First-principles data

Compound  Case  Functional  Remark  Mean phonon-defect scattering rate (4 THz) [ns⁻¹]  Mean phonon-defect scattering rate (6 THz) [ns⁻¹]  Mean phonon-defect scattering rate (8 THz) [ns⁻¹]  Mean phonon-defect scattering rate (12 THz) [ns⁻¹]  Mean phonon-defect scattering rate (16 THz) [ns⁻¹]  Mean phonon-defect scattering rate (24 THz) [ns⁻¹]
cubic diamond (C)  Gd_C center, neutral, 1 unpaired electron, 1e20 defects/cm³  r2SCAN + T-matrix and Boltzmann transport  this method missed its lab check; leaves out scattering by the defect's spin or reorientation; the force constants are rough; its structure depends on the supercell's size  330  43  47  120  190  160